Calculated properties

Formula & Symmetry & Case & Functional & Remark & Result & lab value \\
\hline
rutile-type F2Zn & - & biaxially strained by +2.4% in the (001) plane & LDA & doubtful & reciprocal of the direction-averaged inverse hole effective mass 1.653 m0 & - \\
MgZnW2O8 & P2 & +2.4% uniaxial strain along [001] & PBE & - & reciprocal of the direction-averaged inverse hole effective mass 2.223 m0 & - \\
tetragonal SrTiO3 & I4/mcm & -2% biaxial strain in the (001) plane & LDA & doubtful & reciprocal of the direction-averaged inverse hole effective mass 3.219 m0 & - \\
TiSiN2O & Cc & - & PBE & doubtful & reciprocal of the direction-averaged inverse hole effective mass 2.265 m0 & - \\
rhombohedral ordered Al0.5In1.5O3 & R3 & - & PBE & doubtful & reciprocal of the direction-averaged inverse hole effective mass 2.717 m0 & - \\
Mg2SnGeO6 & R3 & - & AM05 & doubtful & reciprocal of the direction-averaged inverse hole effective mass 2.169 m0 & - \\
trigonal ordered In0.5Ga0.25Al0.25N & P3m1 & (0001) biaxial strain, ε∥ = +1%, ε⊥ = 0 & PBE & - & reciprocal of the direction-averaged inverse hole effective mass 0.281 m0 & - \\
monoclinic LaO3Y & P21/m & - & PBE & doubtful & reciprocal of the direction-averaged inverse hole effective mass 4.286 m0 & - \\
orthorhombic ordered SrHf0.5Ti0.5O3 & Amm2 & - & r2SCAN & doubtful & reciprocal of the direction-averaged inverse hole effective mass 1.359 m0 & - \\
monoclinic ordered W0.75Mo0.25SeTe & Pm & uniaxial strain ∥ [100]: +1.2% & rev-vdW-DF2 & - & reciprocal of the direction-averaged inverse hole effective mass 1.276 m0; elastic strain energy 1.396 meV/atom; σ (uniaxial, tension positive) 1.647 GPa & - \\
PAsO4 & Pnma & - & rev-vdW-DF2 & - & reciprocal of the direction-averaged inverse hole effective mass 3.003 m0 & - \\
CdS & P63mc & - & PW91 & - & reciprocal of the direction-averaged inverse hole effective mass 0.314 m0 & CdS (phase not stated): hole mass = 0.8 m_e (weighted average) \\
orthorhombic AgNaS & Pnma & - & LAK & doubtful & reciprocal of the direction-averaged inverse hole effective mass 0.374 m0 & - \\
H2TaNbO6 & R-3 & - & mBJ & - & reciprocal of the direction-averaged inverse hole effective mass 0.965 m0 & - \\
SiO2 & P6222 & - & TPSS & doubtful & reciprocal of the direction-averaged inverse hole effective mass 2.852 m0 & - \\
GaY3N4 & P-43m & - & PBE & - & reciprocal of the direction-averaged inverse hole effective mass 1.499 m0 & - \\
cubic Cs2F6Pd & Fm-3m & uniaxial strain ∥ [111]: +1% & WC & - & reciprocal of the direction-averaged inverse hole effective mass 4.222 m0; elastic strain energy 0.152 meV/atom; σ (uniaxial, tension positive) 0.228 GPa & - \\
SiGe & Cm & +0.8% uniaxial strain along [010] & GFN1-xTB (tight binding) & - & reciprocal of the direction-averaged inverse hole effective mass 0.172 m0; elastic strain energy 0.494 meV/atom; σ (uniaxial, tension positive) 0.853 GPa & - \\
hexagonal Br3CdRb & P63mc & - & LDA & doubtful & reciprocal of the direction-averaged inverse hole effective mass 0.768 m0 & - \\
delta-B2H8Mg & - & (100) biaxial strain, ε∥ = +1%, ε⊥ = 0 & PBEsol & - & reciprocal of the direction-averaged inverse hole effective mass 1.952 m0; elastic strain energy 0.311 meV/atom; mean in-plane stress σ∥ (positive = tensile) 0.611 GPa & - \\
cubic CdF3Rb & - & applied [001]–[110] shear of +0.75% & PBE+SOC & doubtful & reciprocal of the direction-averaged inverse hole effective mass 1.035 m0 & - \\
orthorhombic AuHO & Aem2 & biaxially strained by -0.8% in the (100) plane & r2SCAN+D3(BJ) & - & reciprocal of the direction-averaged inverse hole effective mass 0.409 m0; elastic strain energy 0.483 meV/atom; mean in-plane stress σ∥ (positive = tensile) -0.565 GPa & - \\
Al6P2As3Sb & Cm & on the lattice of Ga6P2As3Sb & r2SCAN+D3(BJ) & doubtful & reciprocal of the direction-averaged inverse hole effective mass 0.311 m0 & - \\
CdMgSe2 & P3m1 & - & optB88-vdW & - & reciprocal of the direction-averaged inverse hole effective mass 0.349 m0 & - \\